Calculations on the AlB2-type BaGa₂(112̄0) surface (film thickness 8.7 Å) with TM (remark: doubtful) yield a density of states N(E) averaged over approximately E_F ± 0.2 eV of 0.651 states/eV per atom.
With r2SCAN+rVV10, we obtain for the LaScNi₂Si₂(112̄0) surface (No. 164) (film thickness 4.1 Å) a density of states N(E) averaged over approximately E_F ± 0.2 eV of 0.783 states/eV per atom.
Calculations on a (001) film of ZrPdIn₂ (film thickness ~10 Å, plane indexed on the ordered lattice) with r²SCAN yield a density of states N(E) averaged over approximately E_F ± 0.2 eV of 0.595 states/eV per atom.
With HISS, we obtain for the V₃Cr₅(110) surface (No. 123) (film thickness 4.0 Å) a density of states N(E) averaged over approximately E_F ± 0.2 eV of 0.844 states/eV per atom.
With HSE06, we obtain for the La₄SnSe₃(100) surface (No. 139) (film thickness 15.4 Å) a density of states N(E) averaged over approximately E_F ± 0.2 eV of 0.366 states/eV per atom.
Calculations on a (10-11) film of YSi₂ (film thickness ~8 Å) with N12 (remark: doubtful) yield a density of states N(E) averaged over approximately E_F ± 0.2 eV of 0.352 states/eV per atom.
Calculations on the (10-10) surface of Nb2V3Fe (P63/mmc) (4.3 Å film) with HSE06 yield a density of states N(E) averaged over approximately E_F ± 0.2 eV of 0.549 states/eV per atom.
With r2SCAN+rVV10, we obtain for ScIrGa₂ (No. 63) a density of states N(E) averaged over approximately E_F ± 0.2 eV of 0.558 states/eV per atom.